{"formula": "ordered In₀.₂₅Al₀.₇₅As₀.₂₅Sb₀.₇₅", "sg": "P3m1, #156", "xc": "DFT (r2SCAN)", "formation energy [eV per atom]": -0.29}
{"formula": "Mg₂ZnNi", "sg": "P4/mmm, #123", "xc": "RPA@r²SCAN", "formation energy [eV per atom]": -0.10}